Relaxed structures from a DFT study of interstitial O near the interface of SiO2 on the polar faces of 4H-SiC

They can include metastable forms and reference structures, such as a clean host or a free molecule. Learned potentials proposed many of the starting structures, and made any amorphous part.

A periodic cell (C91H8O64Si120), relaxed in r2SCAN:
283
Lattice="11.0972 0 0 -0.4268 11.089 0 -0.8096 0.6209 25.9901" pbc="T T T"
C 4.067 4.629 0.505
C 4.935 1.627 0.648
C 3.175 7.618 0.623
C 7.963 1.034 0.736
C 0.974 5.294 0.727
C 6.162 6.858 0.701
C 8.278 9.022 0.699
C 10.853 0.106 0.758
C 1.889 2.377 0.754
C 10.016 3.044 0.784
C 7.036 3.883 0.777
C 9.184 6.059 0.82
C 0.185 8.282 0.797
C 5.306 9.81 0.778
C 2.32 10.553 0.752
Si 3.628 2.892 1.231
Si 2.757 5.847 1.166
Si 6.598 2.168 1.347
Si 5.742 5.125 1.294
Si 4.88 8.079 1.33
Si 1.898 8.811 1.336
Si 7.035 10.315 1.268
Si 1.462 0.656 1.373
Si 0.608 3.572 1.381
Si 8.739 4.31 1.391
Si -0.223 6.579 1.433
Si 7.856 7.316 1.353
Si 9.985 9.494 1.372
Si 4.035 11.036 1.358
Si 9.635 1.358 1.493
C 2.751 5.838 3.123
C 6.594 2.146 3.234
C 3.62 2.893 3.16
C 5.729 5.107 3.194
C 7.875 7.315 3.234
C 4.878 8.067 3.214
C 1.905 8.8 3.226
C 7.034 10.306 3.189
C 4.034 11.031 3.238
C 1.469 0.663 3.255
C 9.602 1.382 3.328
C 0.619 3.603 3.26
C 8.736 4.35 3.263
C -0.221 6.567 3.287
C 10 9.516 3.254
Si 5.309 3.382 3.84
Si 2.34 4.121 3.818
Si 4.448 6.337 3.821
Si 1.497 7.068 3.848
Si 6.591 8.567 3.835
Si 6.17 0.424 3.858
Si 3.184 1.174 3.853
Si 0.21 1.89 3.917
Si 8.298 2.627 3.889
Si 10.445 4.839 3.89
Si 7.438 5.59 3.853
Si 9.582 7.8 3.886
Si 3.606 9.302 3.861
Si 0.619 10.022 3.875
Si 8.726 10.745 3.895
C 5.31 3.378 5.742
C 2.341 4.122 5.732
C 7.44 5.593 5.745
C 4.451 6.34 5.726
C 1.491 7.071 5.745
C 6.587 8.562 5.735
C 6.167 0.414 5.752
C 3.181 1.17 5.757
C 0.199 1.894 5.792
C 8.294 2.628 5.769
C 10.441 4.846 5.768
C 9.582 7.805 5.768
C 3.604 9.301 5.757
C 0.619 10.027 5.771
C 8.722 10.751 5.776
Si 1.479 0.666 6.402
Si 9.576 1.392 6.385
Si 6.582 2.135 6.377
Si 3.61 2.89 6.385
Si 0.637 3.626 6.38
Si 8.725 4.359 6.372
Si 5.727 5.109 6.36
Si 2.76 5.842 6.381
Si -0.219 6.576 6.371
Si 7.862 7.325 6.362
Si 4.881 8.065 6.37
Si 1.905 8.796 6.388
Si 10.008 9.529 6.398
Si 7.012 10.275 6.394
Si 4.034 11.024 6.389
C 8.726 4.359 8.249
C 5.721 5.112 8.244
C -0.218 6.583 8.247
C 7.858 7.333 8.238
C 1.475 0.67 8.293
C 9.573 1.392 8.258
C 6.576 2.128 8.261
C 3.609 2.886 8.285
C 0.639 3.628 8.259
C 2.754 5.842 8.28
C 4.881 8.065 8.266
C 1.902 8.798 8.28
C 10.007 9.536 8.282
C 7.01 10.28 8.286
C 4.029 11.022 8.287
Si 6.988 3.86 8.839
Si 9.157 6.115 8.831
Si 7.869 0.919 8.916
Si 4.877 1.653 8.941
Si 1.905 2.402 8.927
Si 10.033 3.108 8.853
Si 4.028 4.609 8.919
Si 1.046 5.347 8.912
Si 6.159 6.833 8.89
Si 3.183 7.567 8.918
Si 0.193 8.302 8.904
Si 8.292 9.047 8.904
Si 5.303 9.786 8.923
Si 2.327 10.524 8.919
Si -0.669 11.267 8.91
C 10.042 3.099 10.715
C 6.977 3.853 10.69
C 9.154 6.122 10.681
C 7.871 0.925 10.825
C 1.899 2.412 10.834
C 4.029 4.612 10.827
C 1.041 5.345 10.822
C 6.158 6.834 10.788
C 3.184 7.57 10.825
C 0.186 8.298 10.796
C 8.289 9.047 10.799
C 5.301 9.788 10.828
C 2.32 10.527 10.809
C -0.675 11.277 10.803
C 4.871 1.653 10.873
Si 8.724 4.358 11.112
Si 1.464 0.678 11.418
Si 5.763 5.097 11.393
Si -0.266 6.564 11.406
Si 7.874 7.303 11.396
Si 1.888 8.802 11.427
Si 10.006 9.546 11.403
Si 7.014 10.281 11.441
Si 9.578 1.429 11.456
Si 6.599 2.168 11.451
Si 3.591 2.905 11.507
Si 0.594 3.624 11.461
Si 2.752 5.845 11.457
Si 4.892 8.065 11.468
Si 4.014 11.001 11.489
C 8.728 4.344 12.837
C 1.467 0.682 13.275
C 5.803 5.088 13.273
C -0.295 6.538 13.312
C 7.89 7.275 13.294
C 1.866 8.8 13.302
C 10.007 9.562 13.273
C 7.014 10.281 13.327
C 9.573 1.457 13.433
C 6.611 2.182 13.379
C 0.551 3.629 13.414
C 2.764 5.861 13.361
C 4.907 8.059 13.411
C 4.011 10.983 13.418
C 3.571 2.927 13.477
Si 7.624 5.443 13.81
Si 8.345 2.882 13.891
Si 10.184 4.797 13.865
Si 4.531 6.303 13.915
Si 1.41 7.077 13.909
Si 9.585 7.82 13.86
Si 0.606 10.05 13.897
Si 8.72 10.783 13.934
Si 6.169 0.433 13.96
Si 3.153 1.152 13.978
Si 0.212 1.878 14
Si 5.341 3.417 13.961
Si 6.651 8.531 13.971
Si 3.542 9.214 14.048
Si 2.225 4.202 14.058
C 8.708 4.409 15.163
H 1.263 7.146 15.359
O 4.727 6.164 15.545
O 9.526 7.957 15.492
O 0.654 10.221 15.544
O 6.11 0.451 15.576
O 2.94 1.034 15.61
O 5.529 3.635 15.59
O 6.978 8.576 15.606
O 8.725 10.534 15.569
O 0.406 1.67 15.663
O 1.931 4.497 15.672
O 3.293 8.915 15.661
Si 8.476 9.024 16.138
Si 1.507 0.557 16.232
H 8.687 4.454 16.251
Si 5.14 4.916 16.499
Si 6.28 0.769 17.132
H 10.4 2.007 17.134
Si 2.356 5.098 17.129
Si 3.055 8.227 17.131
O 2.417 6.722 17.163
O 7.533 1.773 17.319
O 3.841 4.51 17.37
O 6.175 5.353 17.649
O 4.961 1.518 17.703
O 8.753 8.998 17.706
O 1.622 0.429 17.831
O 4.534 8.18 17.773
O 6.064 10.427 17.865
O 10.083 1.931 18.044
O 2.093 9.12 18.085
O 1.505 4.489 18.371
Si 8.572 2.256 18.463
Si 5.546 9.092 18.627
O 8.833 6.503 18.688
O 8.409 3.845 18.761
Si 8.362 8.036 18.939
Si 1.48 10.352 18.949
Si 4.641 2.224 19.123
O 6.761 8.137 19.057
O 3.083 2.563 19.236
Si 5.667 5.129 19.215
O 5.498 3.534 19.431
Si 8.395 5.226 19.592
H 4.495 5.914 19.581
Si 1.966 3.613 19.677
O 0.07 10.032 19.66
O 8.196 1.388 19.781
O 4.798 9.546 19.969
O 5.063 1.151 20.246
O 6.912 5.531 20.157
O 2.508 10.739 20.164
O 0.787 2.7 20.328
O -0.673 4.657 20.333
O 9.054 8.598 20.272
Si 4.066 10.792 20.659
Si -0.985 9.677 20.83
O 2.467 4.607 20.891
O 9.231 5.223 21.015
Si 8.693 1.135 21.289
Si -0.286 3.383 21.329
O 9.276 10.959 21.361
O 9.576 2.446 21.703
O 1.032 6.622 21.774
O -0.189 8.99 22.06
O 7.374 0.943 22.228
Si 1.681 5.195 22.193
O 4.527 10.698 22.21
O 0.509 4.09 22.571
Si 0.209 7.603 22.763
Si 5.636 11.529 23.07
O 9.965 6.815 23.236
O 2.566 5.516 23.509
O 5.236 1.57 23.844
O 1.169 7.893 24.041
O 8.83 4.457 24.106
O 4.121 3.694 24.229
O 9.765 2.028 24.311
O 5.101 5.982 24.321
O 3.953 8.18 24.27
O 6.691 8.238 24.28
O 2.389 10.106 24.329
O 8.716 10.37 24.334
O 6.165 10.639 24.297
O 0.005 11.24 24.326
O 2.633 1.574 24.363
Si 9.585 5.872 24.48
Si 3.699 5.171 24.615
Si 4.083 2.198 24.755
Si 5.335 7.507 24.823
Si 2.454 8.551 24.763
Si 7.323 9.664 24.835
Si 1.505 11.312 24.899
Si 9.637 11.623 24.885
Si 8.8 3.118 25.046
O 7.451 2.132 25.328
O -0.095 5.653 25.289
O 8.542 6.755 25.363
H 0.997 3.011 25.649
H 6.26 4.492 25.673
H -0.646 8.853 25.692
H 4.464 10.442 25.676

A periodic cell (C91H8O64Si120, charge +1, net moment 1 μB), relaxed in r2SCAN:
283
Lattice="11.0972 0 0 -0.4268 11.089 0 -0.8096 0.6209 25.9901" pbc="T T T"
C 4.062 4.633 0.503
C 4.931 1.633 0.642
C 3.17 7.621 0.617
C 10.852 0.108 0.747
C 7.963 1.036 0.726
C 1.887 2.38 0.75
C 0.969 5.294 0.714
C 6.159 6.86 0.694
C 8.278 9.022 0.698
C 2.32 10.557 0.749
C 10.016 3.042 0.774
C 7.032 3.884 0.769
C 9.187 6.06 0.797
C 0.185 8.286 0.794
C 5.303 9.813 0.775
Si 3.625 2.898 1.227
Si 2.755 5.854 1.164
Si 6.592 2.171 1.339
Si 5.737 5.128 1.288
Si 7.852 7.322 1.345
Si 4.875 8.083 1.323
Si 1.897 8.817 1.333
Si 7.031 10.318 1.261
Si 1.459 0.658 1.366
Si 0.603 3.573 1.375
Si 8.738 4.31 1.377
Si -0.225 6.588 1.429
Si 9.983 9.499 1.367
Si 4.032 11.041 1.353
Si 9.634 1.359 1.486
C 2.749 5.84 3.12
C 6.595 2.146 3.227
C 3.619 2.895 3.157
C 5.728 5.108 3.189
C 7.877 7.314 3.227
C 4.877 8.068 3.209
C 1.905 8.802 3.224
C 7.034 10.308 3.184
C 4.034 11.033 3.234
C 1.468 0.665 3.25
C 9.602 1.384 3.322
C 0.618 3.606 3.254
C 8.736 4.353 3.252
C -0.221 6.568 3.28
C 10.001 9.518 3.251
Si 3.183 1.177 3.85
Si 5.307 3.384 3.836
Si 2.339 4.124 3.816
Si 7.437 5.591 3.849
Si 4.447 6.339 3.818
Si 1.497 7.072 3.847
Si 6.589 8.569 3.83
Si 6.169 0.426 3.855
Si 0.209 1.893 3.914
Si 8.297 2.63 3.882
Si 10.443 4.841 3.885
Si 9.58 7.804 3.883
Si 3.605 9.305 3.859
Si 0.618 10.025 3.874
Si 8.724 10.749 3.892
C 6.169 0.414 5.749
C 5.311 3.378 5.738
C 2.342 4.123 5.73
C 7.441 5.593 5.741
C 4.452 6.34 5.724
C 1.492 7.071 5.743
C 6.588 8.562 5.731
C 3.183 1.17 5.754
C 0.2 1.895 5.789
C 8.296 2.629 5.764
C 10.441 4.847 5.765
C 9.584 7.805 5.766
C 3.606 9.301 5.755
C 0.621 10.027 5.77
C 8.723 10.752 5.774
Si 1.481 0.666 6.401
Si 9.579 1.393 6.384
Si 6.585 2.135 6.375
Si 3.612 2.889 6.385
Si 0.639 3.626 6.38
Si 8.727 4.358 6.371
Si 5.729 5.107 6.359
Si 2.761 5.841 6.382
Si -0.217 6.575 6.372
Si 7.864 7.324 6.362
Si 4.883 8.063 6.37
Si 1.907 8.795 6.389
Si 10.011 9.529 6.398
Si 7.015 10.274 6.393
Si 4.036 11.023 6.388
C 8.727 4.36 8.248
C 5.723 5.113 8.244
C -0.216 6.583 8.248
C 7.858 7.333 8.238
C 1.476 0.671 8.291
C 9.574 1.393 8.257
C 6.577 2.128 8.258
C 3.61 2.887 8.284
C 0.641 3.63 8.259
C 2.755 5.843 8.281
C 4.883 8.064 8.265
C 1.904 8.797 8.28
C 10.009 9.536 8.282
C 7.011 10.28 8.285
C 4.031 11.021 8.284
Si 6.99 3.858 8.842
Si 9.161 6.116 8.834
Si 7.872 0.918 8.917
Si 4.88 1.65 8.943
Si 1.907 2.401 8.929
Si 10.037 3.109 8.856
Si 4.031 4.608 8.923
Si 1.05 5.347 8.92
Si 6.162 6.831 8.896
Si 3.186 7.565 8.924
Si 0.197 8.3 8.909
Si 8.295 9.045 8.908
Si 5.305 9.783 8.924
Si 2.329 10.522 8.921
Si -0.665 11.266 8.912
C 10.047 3.101 10.717
C 6.979 3.852 10.692
C 9.156 6.125 10.683
C 7.874 0.927 10.823
C 1.9 2.413 10.834
C 4.032 4.612 10.828
C 1.044 5.348 10.831
C 6.161 6.834 10.793
C 3.187 7.569 10.83
C 0.189 8.297 10.799
C 8.291 9.047 10.801
C 5.302 9.785 10.825
C 2.32 10.525 10.808
C -0.673 11.278 10.801
C 4.874 1.651 10.87
Si 8.723 4.363 11.116
Si 1.464 0.679 11.421
Si 5.763 5.098 11.403
Si -0.268 6.568 11.421
Si 7.874 7.306 11.408
Si 1.89 8.803 11.438
Si 10.007 9.547 11.409
Si 7.011 10.284 11.442
Si 9.581 1.434 11.459
Si 6.598 2.167 11.458
Si 3.593 2.905 11.509
Si 0.597 3.628 11.475
Si 2.756 5.847 11.473
Si 4.892 8.065 11.479
Si 4.013 10.998 11.49
C 8.735 4.344 12.839
C 1.471 0.679 13.275
C 5.809 5.081 13.28
C -0.299 6.541 13.326
C 7.893 7.275 13.306
C 1.87 8.797 13.313
C 10.011 9.564 13.275
C 7.012 10.284 13.32
C 9.582 1.464 13.423
C 6.613 2.178 13.386
C 0.561 3.63 13.428
C 2.775 5.859 13.377
C 4.91 8.057 13.42
C 4.011 10.975 13.409
C 3.576 2.92 13.462
Si 7.627 5.441 13.821
Si 8.346 2.882 13.893
Si 10.185 4.796 13.879
Si 4.546 6.3 13.942
Si 1.411 7.074 13.923
Si 9.582 7.83 13.887
Si 0.61 10.051 13.908
Si 8.719 10.795 13.914
Si 6.16 0.429 13.967
Si 3.16 1.149 13.97
Si 0.222 1.876 14.011
Si 5.337 3.412 13.97
Si 6.65 8.538 13.977
Si 2.245 4.194 14.07
Si 3.545 9.211 14.069
C 8.704 4.399 15.165
H 1.253 7.141 15.369
O 9.51 8.002 15.516
O 8.713 10.577 15.539
O 6.047 0.432 15.578
O 2.966 1.032 15.599
O 5.481 3.615 15.599
O 4.779 6.162 15.567
O 6.966 8.609 15.607
O 0.675 10.219 15.553
O 0.434 1.658 15.667
O 2.019 4.455 15.691
O 3.315 8.913 15.687
Si 8.456 9.082 16.137
Si 1.546 0.551 16.242
H 8.68 4.428 16.251
Si 5.184 4.909 16.53
Si 6.188 0.71 17.149
H 10.397 1.524 17.092
Si 2.396 5.102 17.144
O 2.378 6.722 17.13
Si 3.036 8.211 17.152
O 7.487 1.631 17.371
O 3.9 4.596 17.458
O 6.338 5.25 17.597
O 4.897 1.512 17.72
O 8.694 9.176 17.701
O 1.693 0.433 17.839
O 4.492 8.084 17.839
O 10.049 1.233 17.947
O 5.936 10.351 17.855
O 2.074 9.107 18.104
O 9.298 6.059 18.186
Si 8.678 1.91 18.422
O 1.521 4.495 18.363
O 8.86 3.516 18.529
Si 5.517 9.01 18.656
O 6.794 8.075 19.017
Si 8.375 8.373 19.05
Si 1.501 10.357 18.972
Si 4.656 2.23 19.158
Si 6.055 5.026 19.214
O 9.418 7.11 19.225
Si 8.919 4.913 19.329
O 3.103 2.611 19.363
O 5.626 3.478 19.421
Si 1.942 3.663 19.708
O 0.091 10.105 19.719
O 8.264 1.243 19.838
H 5.046 5.929 19.759
O 7.47 5.241 19.966
O 4.842 9.482 20.032
O 5.102 1.12 20.24
O 2.555 10.713 20.172
O 0.631 2.894 20.292
O 8.787 9.197 20.354
O 10.021 4.871 20.496
Si 4.111 10.763 20.671
O 2.46 4.671 20.9
Si -0.974 9.915 20.922
Si -0.445 3.615 21.291
Si 8.737 1.234 21.379
O 9.527 11.262 21.594
O 9.429 2.664 21.712
O 1.074 6.729 21.753
O -0.277 9.015 22.067
Si 1.671 5.281 22.182
O 4.559 10.702 22.229
O 7.407 0.966 22.284
O 0.433 4.251 22.519
Si 0.185 7.644 22.744
Si 5.653 11.546 23.089
O 9.965 6.783 23.185
O 2.54 5.557 23.523
O 5.239 1.586 23.853
O 1.119 7.938 24.047
O 8.826 4.46 24.105
O 4.084 3.703 24.215
O 9.762 2.021 24.292
O 5.097 5.979 24.319
O 3.933 8.165 24.263
O 6.682 8.239 24.277
O 2.405 10.114 24.331
O 8.716 10.355 24.333
O 6.162 10.652 24.326
O 0.007 11.223 24.33
O 2.624 1.578 24.36
Si 9.592 5.874 24.456
Si 3.683 5.184 24.605
Si 4.072 2.208 24.745
Si 5.323 7.508 24.812
Si 2.437 8.555 24.752
Si 7.319 9.663 24.833
Si 1.507 11.312 24.894
Si 9.637 11.615 24.866
Si 8.803 3.113 25.032
O 7.453 2.129 25.324
O -0.094 5.673 25.283
O 8.563 6.773 25.349
H 0.997 3.014 25.644
H 6.253 4.493 25.664
H -0.643 8.858 25.689
H 4.46 10.443 25.673

A periodic cell (C91H8O64Si120, charge -1, net moment 1 μB), relaxed in r2SCAN:
283
Lattice="11.0972 0 0 -0.4268 11.089 0 -0.8096 0.6209 25.9901" pbc="T T T"
C 4.048 4.64 0.501
C 3.161 7.629 0.637
C 7.947 1.04 0.736
C 4.915 1.633 0.652
C 0.956 5.302 0.724
C 6.145 6.866 0.703
C 8.263 9.027 0.703
C 10.838 0.112 0.762
C 1.872 2.384 0.758
C 9.999 3.049 0.785
C 7.019 3.889 0.778
C 9.169 6.063 0.818
C 0.169 8.289 0.805
C 5.29 9.817 0.787
C 2.303 10.56 0.759
Si 3.614 2.904 1.227
Si 2.742 5.853 1.162
Si 6.579 2.174 1.343
Si 5.721 5.13 1.285
Si 4.865 8.085 1.334
Si 1.883 8.818 1.342
Si 7.02 10.32 1.267
Si 1.446 0.662 1.375
Si 0.591 3.58 1.379
Si 8.723 4.315 1.388
Si -0.239 6.584 1.431
Si 7.84 7.32 1.35
Si 9.97 9.499 1.374
Si 4.019 11.044 1.361
Si 9.62 1.364 1.491
C 2.737 5.843 3.126
C 6.581 2.15 3.235
C 3.606 2.898 3.162
C 5.716 5.111 3.193
C 7.863 7.318 3.235
C 4.866 8.071 3.22
C 1.892 8.805 3.233
C 7.021 10.31 3.192
C 4.021 11.034 3.243
C 1.455 0.668 3.259
C 9.589 1.386 3.329
C 0.606 3.608 3.261
C 8.722 4.354 3.263
C -0.234 6.571 3.288
C 9.987 9.52 3.258
Si 5.296 3.386 3.839
Si 2.328 4.125 3.818
Si 4.435 6.339 3.821
Si 1.485 7.07 3.849
Si 6.579 8.57 3.836
Si 6.158 0.428 3.859
Si 3.172 1.179 3.854
Si 0.197 1.895 3.918
Si 8.285 2.631 3.888
Si 10.432 4.843 3.889
Si 7.425 5.593 3.852
Si 9.57 7.803 3.886
Si 3.594 9.305 3.865
Si 0.606 10.026 3.878
Si 8.713 10.749 3.896
C 5.301 3.379 5.743
C 2.331 4.124 5.734
C 7.43 5.594 5.746
C 4.442 6.341 5.729
C 1.481 7.072 5.748
C 6.578 8.564 5.738
C 6.158 0.415 5.754
C 3.172 1.171 5.759
C 0.189 1.895 5.794
C 8.285 2.629 5.77
C 10.431 4.848 5.77
C 9.573 7.806 5.77
C 3.595 9.302 5.761
C 0.609 10.028 5.774
C 8.712 10.753 5.779
Si 1.47 0.667 6.404
Si 9.567 1.394 6.388
Si 6.573 2.136 6.379
Si 3.601 2.891 6.387
Si 0.628 3.627 6.382
Si 8.716 4.359 6.373
Si 5.718 5.109 6.362
Si 2.751 5.842 6.383
Si -0.228 6.577 6.373
Si 7.853 7.326 6.365
Si 4.873 8.065 6.373
Si 1.895 8.797 6.391
Si 9.999 9.53 6.4
Si 7.003 10.276 6.397
Si 4.025 11.025 6.391
C 5.716 5.111 8.246
C -0.224 6.582 8.249
C 7.851 7.332 8.241
C 1.468 0.669 8.294
C 9.566 1.391 8.26
C 6.57 2.126 8.262
C 3.603 2.884 8.287
C 0.633 3.627 8.26
C 8.719 4.357 8.25
C 2.748 5.841 8.281
C 4.875 8.064 8.268
C 1.895 8.797 8.281
C 10 9.535 8.285
C 7.003 10.279 8.29
C 4.024 11.02 8.289
Si 6.981 3.857 8.843
Si 9.151 6.114 8.833
Si 7.863 0.917 8.922
Si 4.872 1.65 8.945
Si 1.899 2.4 8.929
Si 10.028 3.106 8.855
Si 4.023 4.607 8.922
Si 1.041 5.347 8.915
Si 6.153 6.831 8.895
Si 3.177 7.566 8.921
Si 0.187 8.301 8.908
Si 8.286 9.045 8.91
Si 5.297 9.784 8.928
Si 2.321 10.522 8.922
Si -0.675 11.266 8.914
C 10.039 3.094 10.714
C 6.973 3.847 10.693
C 9.151 6.119 10.681
C 7.868 0.922 10.83
C 1.898 2.408 10.832
C 4.027 4.607 10.828
C 1.04 5.343 10.821
C 6.154 6.829 10.791
C 3.181 7.569 10.825
C 0.182 8.295 10.798
C 8.285 9.044 10.803
C 5.298 9.783 10.832
C 2.318 10.522 10.809
C -0.678 11.274 10.804
C 4.87 1.647 10.874
Si 8.721 4.353 11.113
Si 1.463 0.674 11.42
Si 5.76 5.091 11.4
Si -0.268 6.56 11.409
Si 7.87 7.298 11.401
Si 1.885 8.799 11.434
Si 10.003 9.543 11.409
Si 9.577 1.425 11.464
Si 6.596 2.163 11.463
Si 3.591 2.897 11.51
Si 0.592 3.621 11.462
Si 2.754 5.844 11.46
Si 4.889 8.06 11.476
Si 7.01 10.279 11.451
Si 4.01 10.995 11.497
C 8.727 4.337 12.836
C 1.469 0.674 13.269
C 5.804 5.078 13.277
C -0.297 6.533 13.31
C 7.889 7.269 13.295
C 1.863 8.794 13.309
C 10.005 9.558 13.276
C 7.01 10.278 13.337
C 9.575 1.452 13.435
C 6.61 2.175 13.392
C 0.555 3.626 13.401
C 2.773 5.858 13.356
C 4.907 8.053 13.415
C 4.008 10.973 13.422
C 3.575 2.913 13.467
Si 7.626 5.434 13.814
Si 8.349 2.876 13.898
Si 10.187 4.788 13.863
Si 4.541 6.296 13.933
Si 1.411 7.066 13.911
Si 9.585 7.815 13.864
Si 0.604 10.05 13.906
Si 8.72 10.779 13.944
Si 6.16 0.426 13.98
Si 3.149 1.14 13.988
Si 0.22 1.877 14.005
Si 5.338 3.411 13.976
Si 2.239 4.19 14.038
Si 6.65 8.525 13.976
Si 3.539 9.203 14.062
C 8.711 4.404 15.161
H 1.255 7.129 15.358
O 9.522 7.947 15.495
O 0.642 10.227 15.548
O 6.066 0.439 15.593
O 2.942 1.01 15.616
O 0.437 1.687 15.639
O 5.511 3.632 15.603
O 2.003 4.472 15.635
O 4.776 6.166 15.559
O 6.974 8.562 15.608
O 8.719 10.518 15.572
O 3.298 8.888 15.67
Si 8.471 9.012 16.148
Si 1.488 0.571 16.244
H 8.696 4.437 16.247
Si 5.162 4.918 16.535
Si 2.35 5.054 17.123
O 2.394 6.691 17.13
Si 3.032 8.186 17.139
Si 6.262 0.73 17.16
O 7.577 1.664 17.301
O 3.866 4.557 17.414
O 6.252 5.299 17.659
O 8.733 8.976 17.715
O 4.963 1.494 17.756
O 4.498 8.144 17.813
O 1.194 11.498 17.844
O 6.049 10.366 17.855
O 10.077 1.593 18.11
O 2.046 9.082 18.066
O 1.445 4.357 18.231
Si 8.608 2.154 18.444
O 8.647 3.782 18.516
H -0.29 2.032 18.568
Si 5.544 9.04 18.643
O 8.927 6.492 18.67
Si 8.37 7.99 18.944
Si 1.456 10.309 18.948
O 6.757 8.053 19.043
Si 4.565 2.234 19.157
O 3.015 2.623 19.241
Si 5.852 5.058 19.259
O 5.515 3.492 19.433
Si 8.659 5.097 19.471
H 4.782 5.933 19.72
O 0.044 10.018 19.67
O 8.048 1.489 19.821
Si 1.939 3.746 19.758
O 4.84 9.543 19.992
O 7.194 5.294 20.133
O 0.493 3.035 20.169
O 2.496 10.655 20.163
O 4.967 1.153 20.288
O 9.022 8.59 20.281
O 2.189 5.295 20.373
O 9.744 4.885 20.626
Si 4.047 10.764 20.67
Si 10.067 9.69 20.838
Si 8.639 1.19 21.293
Si -0.533 3.648 21.286
O 9.216 10.997 21.295
O 2.621 3.733 21.567
O 9.511 2.493 21.714
O 1.083 6.722 21.865
Si 1.75 5.179 22.069
O -0.266 9.031 22.102
O 4.511 10.666 22.225
O 7.342 0.944 22.257
O 0.342 4.326 22.463
Si 0.186 7.636 22.791
Si 5.602 11.522 23.078
O 9.921 6.833 23.226
O 2.541 5.56 23.5
O 5.193 1.555 23.852
O 8.806 4.464 24.106
O 1.071 7.977 24.127
O 9.755 2.035 24.319
O 4.135 3.714 24.261
O 5.089 5.996 24.322
O 3.919 8.186 24.281
O 6.669 8.248 24.284
O 2.4 10.133 24.348
O 8.693 10.382 24.336
O 6.138 10.648 24.32
O -0.011 11.234 24.338
O 2.593 1.604 24.381
Si 9.577 5.879 24.465
Si 3.665 5.193 24.577
Si 4.053 2.215 24.752
Si 5.308 7.518 24.821
Si 2.421 8.569 24.774
Si 7.302 9.673 24.837
Si 1.49 11.325 24.903
Si 9.622 11.629 24.884
Si 8.784 3.125 25.043
O 7.434 2.139 25.328
O -0.113 5.65 25.29
O 8.534 6.758 25.364
H 0.981 3.019 25.653
H 6.238 4.498 25.673
H -0.654 8.861 25.7
H 4.446 10.447 25.685
